DFT-HSE06 run on rutile GeO2, Pt_Ge, charge +1, spin 1/2, about D2h symmetry, nucleus: Ge with 6 O at 1.87 to 1.93 Å, 3.47 Å from the atom with the most spin, mean of 4 alike (remark: the isotropic part lacks core polarization) finished: a_iso(⁷³Ge) = 0.70 MHz, anisotropic ⁷³Ge hyperfine coupling constant b (A∥ = a + 2b) = -0.03 MHz
DD-PBE0 on HSE06 geometries run on Ge, (N_Ge + C_Ge) complex, at the measured lattice, charge -2, spin 1/2, about C1 symmetry, nucleus: Ge with 3 Ge at 2.49 to 2.53 Å, with the most spin (remark: probably depends on the cell's size; the isotropic part lacks core polarization) finished: a_iso(⁷³Ge) = -154 MHz, anisotropic ⁷³Ge hyperfine coupling constant b (A∥ = a + 2b) = -6.08 MHz